Computed values

Q: What does HSE06 with a spin-orbit shift give for a Bi2Te2Se/PtO2 heterobilayer?
A: The calculated Eg(PtO2) is 3.463 eV and the calculated Eg(Bi2Te2Se) is 0.506 eV.

Q: What does HSE06 with a spin-orbit shift give for PbBi2Te4 on SnS2?
A: The calculated Eg(SnS2) is 2.457 eV and the calculated Eg(PbBi2Te4) is 0.449 eV.

Task: estimate the HSE06 with a spin-orbit shift result for Bi2Te2S on PdS2.
Answer: calculated Eg(PdS2) 2.214 eV and calculated Eg(Bi2Te2S) 0.576 eV

Q: What does HSE06 with a spin-orbit shift give for a Bi2Te3/Sb2Te3 heterobilayer (remark: unreliable, as it has next to no gap)?
A: The calculated Eg(Sb2Te3) is 0.718 eV and the calculated Eg(Bi2Te3) is 0.439 eV.

Task: estimate the HSE06 with a spin-orbit shift result for a WSi2N4/BiTeCl heterobilayer (remark: unreliable, as it has next to no gap).
Answer: calculated Eg(BiTeCl) 1.337 eV and calculated Eg(WSi2N4) 2.730 eV

Task: estimate the HSE06 with a spin-orbit shift result for a PbBi2Te4/BiTeBr heterobilayer (remark: unreliable, as it has next to no gap).
Answer: calculated Eg(BiTeBr) 1.226 eV and calculated Eg(PbBi2Te4) 0.449 eV

Task: estimate the HSE06 with a spin-orbit shift result for a PbI2/Sb2Te3 heterobilayer.
Answer: calculated Eg(Sb2Te3) 0.718 eV and calculated Eg(PbI2) 2.450 eV

Task: estimate the HSE06 with a spin-orbit shift result for a MoSe2/GeBi2Te4 heterobilayer.
Answer: calculated Eg(GeBi2Te4) 0.532 eV and calculated Eg(MoSe2) 1.795 eV

Q: What does HSE06 with a spin-orbit shift give for SnSb2Te4 on Bi2Se3 (remark: unreliable, as it has next to no gap)?
A: The calculated Eg(Bi2Se3) is 0.792 eV and the calculated Eg(SnSb2Te4) is 0.585 eV.

Task: estimate the HSE06 with a spin-orbit shift result for a HfS2/BiClTe heterobilayer.
Answer: calculated Eg(BiClTe) 1.337 eV and calculated Eg(HfS2) 2.007 eV

Q: What does HSE06 with a spin-orbit shift give for an In2Se3-tet/Bi2Te3 heterobilayer?
A: The calculated Eg(Bi2Te3) is 0.439 eV and the calculated Eg(In2Se3-tet) is 1.504 eV.

Q: What does HSE06 with a spin-orbit shift give for a BiOBr/SnSe2 heterobilayer?
A: The calculated Eg(SnSe2) is 1.452 eV and the calculated Eg(BiOBr) is 3.008 eV.

Q: What does HSE06 with a spin-orbit shift give for TeO2 on Bi2Se3?
A: The calculated Eg(Bi2Se3) is 0.792 eV and the calculated Eg(TeO2) is 3.665 eV.

Task: estimate the HSE06 with a spin-orbit shift result for an InSe/GeBi2Te4 heterobilayer.
Answer: calculated Eg(GeBi2Te4) 0.532 eV and calculated Eg(InSe) 2.388 eV

Q: What does HSE06 with a spin-orbit shift give for a WSeTe/BiTeI heterobilayer (remark: unreliable, as it has next to no gap)?
A: The calculated Eg(BiTeI) is 0.974 eV and the calculated Eg(WSeTe) is 1.493 eV.

Q: What does HSE06 with a spin-orbit shift give for a PbBi2Te4/Bi2Te3 heterobilayer?
A: The calculated Eg(Bi2Te3) is 0.439 eV and the calculated Eg(PbBi2Te4) is 0.449 eV.

Task: estimate the HSE06 with a spin-orbit shift result for a BiITe/WSeS heterobilayer.
Answer: calculated Eg(WSeS) 1.904 eV and calculated Eg(BiITe) 0.974 eV

Q: What does HSE06 with a spin-orbit shift give for a SnS/BiClTe heterobilayer?
A: The calculated Eg(BiClTe) is 1.337 eV and the calculated Eg(SnS) is 2.126 eV.

Q: What does HSE06 with a spin-orbit shift give for Bi2Se3 on SnSe2?
A: The calculated Eg(SnSe2) is 1.452 eV and the calculated Eg(Bi2Se3) is 0.792 eV.

Task: estimate the HSE06 with a spin-orbit shift result for a BiTeCl/MoTe2 heterobilayer (remark: unreliable, as it has next to no gap).
Answer: calculated Eg(MoTe2) 1.367 eV and calculated Eg(BiTeCl) 1.337 eV

Q: What does HSE06 with a spin-orbit shift give for a PbI2/In2Se3-down heterobilayer?
A: The calculated Eg(In2Se3-down) is 1.504 eV and the calculated Eg(PbI2) is 2.450 eV.

Q: What does HSE06 with a spin-orbit shift give for BiTeCl on SnS2?
A: The calculated Eg(SnS2) is 2.457 eV and the calculated Eg(BiTeCl) is 1.337 eV.

Task: estimate the HSE06 with a spin-orbit shift result for a SnSe2/BiTeCl heterobilayer.
Answer: calculated Eg(BiTeCl) 1.337 eV and calculated Eg(SnSe2) 1.452 eV